1. intermetallic Pd$_3$Zn$_4$ [R$\bar{3}$m]: DFT-r2SCAN ρ 9.86 g/cc, decomposition energy (negative if stable) 38 meV/atom, cohesive energy per atom 3.09 eV per atom, N(E$_F$) 0.24 per eV per atom
2. gadolinium nickel carbide GdNiC$_2$ [Cc]: DFT-r2SCAN ρ 8.03 g/cc, decomposition energy (negative if stable) 19 meV/atom, cohesive energy per atom 6.34 eV per atom, N(E$_F$) 0.22 per eV per atom
3. grumiplucite (Bi$_2$HgS$_4$) [C2/m]: DFT-r2SCAN ρ 6.75 g/cc, decomposition energy (negative if stable) -15 meV/atom, cohesive energy per atom 2.80 eV per atom; vs observed: density 7 g/cm³ (grumiplucite, calculated from X-ray cell)
4. hexagonal La2O3 [P-3m1]: DFT-r2SCAN ρ 6.59 g/cc, decomposition energy (negative if stable) -448 meV/atom, cohesive energy per atom 6.96 eV per atom; vs observed: density 6560 kg/m³, cohesive energy 7.052 eV per atom (heats of formation)
5. YS2 [P21/c]: DFT-r2SCAN ρ 4.19 g/cc, decomposition energy (negative if stable) 17 meV/atom, cohesive energy per atom 5.33 eV per atom; vs observed: YS2 (phase not stated): density 4.35 g/cm³ (x-ray)
6. intermetallic VIr$_3$ [Pm$\bar{3}$m]: DFT-PBE ρ 18.49 g/cc, decomposition energy (negative if stable) 21 meV/atom, cohesive energy per atom 7.34 eV per atom, N(E$_F$) 0.52 per eV per atom
7. B2 ScRu [Pm$\bar{3}$m]: DFT-r2SCAN ρ 7.45 g/cc, cohesive energy per atom 5.72 eV per atom, N(E$_F$) 0.76 per eV per atom; vs observed: density 7.4 g/cm³ (B2)
8. Pa2InGe2 [P4/mbm]: DFT-r2SCAN ρ 10.63 g/cc, decomposition energy (negative if stable) 108 meV/atom, cohesive energy per atom 4.93 eV per atom, N(E$_F$) 1.02 per eV per atom
9. LiNbN2 [P63/mmc]: DFT-r2SCAN ρ 5.00 g/cc, decomposition energy (negative if stable) 74 meV/atom, cohesive energy per atom 5.47 eV per atom
10. lithium cobalt gallium hydride LiCoGaH$_5$ [P2$_1$/m]: DFT-r2SCAN ρ 3.40 g/cc, cohesive energy per atom 2.74 eV per atom
11. yttrium osmium boride YOs$_2$B$_2$ [I4/mmm]: DFT-r2SCAN ρ 10.80 g/cc, cohesive energy per atom 7.00 eV per atom, N(E$_F$) 0.45 per eV per atom
12. CsAuClF$_2$ [I4/mmm]: r²SCAN+rVV10 ρ 5.45 g/cc, decomposition energy (negative if stable) 63 meV/atom, cohesive energy per atom 3.23 eV per atom
13. magnesium nickel hydride MgNiH$_3$ [Pm$\bar{3}$m]: DFT-r2SCAN ρ 3.92 g/cc, decomposition energy (negative if stable) 32 meV/atom, cohesive energy per atom 2.86 eV per atom, N(E$_F$) 0.12 per eV per atom
14. MnO [C2/m]: DFT-r2SCAN ρ 4.76 g/cc, decomposition energy (negative if stable) 32 meV/atom, cohesive energy per atom 4.91 eV per atom; vs observed: MnO (Fm-3m): density 5.39 g/cm³ (single crystal, 298 K); MnO (rock-salt, Fm-3m): cohesive energy 4.75 eV per atom
15. magnesium titanium niobium nitride MgTiNb$_2$N$_4$ [Pnnm]: DFT-r2SCAN ρ 6.48 g/cc, cohesive energy per atom 6.35 eV per atom, N(E$_F$) 0.032 per eV per atom
16. BaSi$_3$P$_2$S$_4$ [C2]: r²SCAN+rVV10 ρ 3.01 g/cc, cohesive energy per atom 4.54 eV per atom
17. copper iron fluoride CuFeF$_5$ [P$\bar{1}$]: r²SCAN+U ρ 3.94 g/cc, decomposition energy (negative if stable) 25 meV/atom
18. Sn3Br2Cl4 [Amm2]: r²SCAN+rVV10 ρ 4.36 g/cc, decomposition energy (negative if stable) 36 meV/atom, cohesive energy per atom 3.10 eV per atom
19. intermetallic LuNi$_3$Zn$_2$ [P6/mmm]: DFT-r2SCAN ρ 9.52 g/cc, cohesive energy per atom 3.90 eV per atom, N(E$_F$) 0.48 per eV per atom
20. RbCrSe [P4/nmm]: DFT-r2SCAN ρ 4.45 g/cc, decomposition energy (negative if stable) 183 meV/atom, cohesive energy per atom 2.98 eV per atom
21. Cs$_3$NiO$_2$(O$_2$) [P$\bar{1}$]: r²SCAN+U ρ 4.79 g/cc, decomposition energy (negative if stable) 34 meV/atom
22. yttrium iron boride YFe$_4$B$_{12}$ [Immm]: DFT-r2SCAN ρ 3.99 g/cc, decomposition energy (negative if stable) 617 meV/atom, cohesive energy per atom 5.42 eV per atom, N(E$_F$) 0.27 per eV per atom
23. niobium tungsten chloride NbWCl$_6$ [C2]: r²SCAN+U+rVV10 ρ 4.38 g/cc, decomposition energy (negative if stable) 65 meV/atom
24. lithium manganese germanide LiMn$_2$Ge [P4/mmm]: DFT-r2SCAN ρ 5.45 g/cc, cohesive energy per atom 3.16 eV per atom, N(E$_F$) 0.47 per eV per atom
25. orthorhombic PdSe$_2$: r²SCAN+rVV10 ρ 6.69 g/cc, decomposition energy (negative if stable) 9 meV/atom, cohesive energy per atom 3.60 eV per atom; vs observed: density 6.77 g/cm³ (distorted pyrite-type orthorhombic)
26. YGeSi [Cmcm]: r²SCAN+rVV10 ρ 5.08 g/cc, decomposition energy (negative if stable) 114 meV/atom, cohesive energy per atom 4.99 eV per atom, N(E$_F$) 0.44 per eV per atom
27. titanium vanadium hydride Ti$_2$VH$_6$ [P$\bar{3}$m1]: DFT-PBE ρ 4.11 g/cc, decomposition energy (negative if stable) 5 meV/atom, cohesive energy per atom 3.68 eV per atom, N(E$_F$) 0.52 per eV per atom
28. RbRa$_2$SbBr$_2$ [P$\bar{3}$m1]: r²SCAN+rVV10 ρ 5.19 g/cc, decomposition energy (negative if stable) 26 meV/atom, cohesive energy per atom 3.43 eV per atom
29. cerium uranium oxide Ce$_2$U$_5$O$_{13}$ [C2]: r²SCAN+U ρ 9.41 g/cc, decomposition energy (negative if stable) 39 meV/atom
30. calcium yttrium rhodium germanide CaYRh$_4$Ge$_4$ [P4/mmm]: DFT-r2SCAN ρ 7.83 g/cc, decomposition energy (negative if stable) 3 meV/atom, cohesive energy per atom 5.26 eV per atom, N(E$_F$) 0.40 per eV per atom
31. La4Ni3O8 [I4/mmm]: r²SCAN+rVV10 ρ 7.06 g/cc, decomposition energy (negative if stable) 69 meV/atom, cohesive energy per atom 6.39 eV per atom, N(E$_F$) 0.06 per eV per atom
32. antifluorite Li$_2$Se: r²SCAN+rVV10 ρ 2.91 g/cc, decomposition energy (negative if stable) -325 meV/atom, cohesive energy per atom 3.40 eV per atom; vs observed: density 2.83 g/cm³ (fluorite, X-ray), cohesive energy 224 kcal/mol (298 K)